At the RPBE on r²SCAN geometries level, an interstitial silicon atom in WN (Pm-3m, No. 221) (remark: not checked against measurements) shows a solution energy (against bulk Si) of -0.22 eV.
At the r²SCAN level, an O atom (of a hydroxyl; neighbours Zn at 2.05 Å (which has 4 O), Zn at 2.06 Å (5 O), In at 2.18 Å (6 O); H at 0.999 Å; 1.0 Å from the defect) at interstitial H (charge -1; as a hydroxyl; nearest metals Zn at 2.4 Å, Zn at 2.5 Å, Zn at 2.5 Å, Ga at 2.7 Å and In at 2.8 Å) in amorphous 5:1:6 indium-gallium-zinc oxide (remark: not checked against measurements; a learned potential made the glass; it may ionize in a larger cell; metals trap two of the electrons, and in HSE06 such forms are almost never as stable as charge +1; includes a lasting rearrangement of the glass; without the cell's charged background, about 0.2 eV higher per unit of positive charge; with the core hole its sign may differ) shows an initial-state O 1s binding-energy shift (relative to its element's mean in the defect-free film) of 0.10 eV and an initial-state O 1s binding-energy shift (relative to the same atom without the defect) of 0.41 eV.
According to RPBE ΔSCF on r²SCAN+rVV10 geometries, an O atom (bonded to C, and to Ir of the surface) of intact adsorbed CF3COOH on bare Ir(111) (coverage 0.98 per nm²) (remark: its lab check passed, but had no case like this) has a core-level O 1s binding energy (from the Fermi level, calibrated to one measured line) of 530.32 eV.
According to B2GP-PLYP-D3(BJ)//ωB97X-D3(BJ), the gas-phase dissociative ionization e⁻ + MoCl(NMe2) → Mo(NMe2) + Cl⁺ + 2 e⁻ (remark: not checked against measurements) has a thermochemical threshold energy at 0 K of 17.54 eV.
At the rev-vdW-DF2 level, the reaction SiCl2CH2CHCH2* → CH2CHCH2* + SiCl2* on Si-terminated CoSi2(111) (remark: not checked against measurements) shows a reaction energy (each species adsorbed separately) of 0.23 eV.
According to ωB97M-V/SMD//B3LYP-D4, the second intermediate in the aqueous cleavage of the Si-N bond of Si(SiH3)(NH2)2-NHSiH3 (a cluster model of silicon-rich nitride) by HF (3 further explicit waters, etchant at 1 mol/L, associative path; at this point: adduct) has a Si-N Wiberg bond order (bond to the leaving group) of 0.84, an intrinsic atomic orbital charge on the central Si of 1.41 e, an intrinsic atomic orbital charge on the leaving N of -1.17 e and a Si-F Wiberg bond order (new bond) of 0.45.
According to r²SCAN+rVV10, single O adatom on a freestanding 1T-PtSe₂ monolayer (remark: not checked against measurements) has a formation energy when neutral (from O2 gas) of -0.57 eV.
Measurements on Ta (bcc, Im-3m) find a work function of 4.1 eV (average apparent electron work function). According to RPBE on rescaled PBEsol geometries, Ta(310) (Im-3m, No. 229) (vicinal to (110), no surface reconstruction) (remark: not checked against measurements) has a work function of 3.68 eV.